## CuAu-ordered Ga0.5Al0.5N (P-4m2)
PET-OMAD-S (machine-learned potential) results
B_0: 188 GPa